Calculated properties

| Compound | Space group | Functional | Remark | Calculated band gap [eV] | measured |
|---|---|---|---|---|---|
| Ir4Si3As2Te3 | C2 | DD-r2SCANH with spin-orbit coupling | - | 1.09 | - |
| Gd₄La₂O₉ | C2/m | hybrid DFT (HSE06) | - | 5.43 | - |
| SnSc₁₇Se₁₈S₁₈ | P1̄ | DFT (r2SCAN) | - | 0.48 | - |
| orthorhombic samarium monoaluminate | - | DFT (r2SCAN) | 4f levels left out | 5.17 | - |
| YRhGeO5 | Pbam | TASK | - | 1.70 | - |
| Pa₃LiO₈ | Pm3̄m | HSEsol | - | 4.17 | - |
| orthorhombic scandium(III) molybdate | - | DFT (r2SCAN) | - | 4.05 | - |
| Re₂Mg₄Te₃O₂₀ | P3̄ | r2SCAN+rVV10 | - | 2.47 | - |
| Os₄AlGaPd₂As₄Te₆ | P1̄ | hybrid DFT (HSE06) | - | 0.74 | - |
| neodymia (Nd₂O₃) | P3̄m1 | r2SCAN0 | 4f levels left out | 6.30 | band gap = 4.6 eV |
| PaK₂SbO₆ | Fm3̄m | hybrid DFT (HSE06) | - | 5.02 | - |
| LiNaK₆Si₈ | P2₁3 | hybrid DFT (HSE06) | - | 2.18 | - |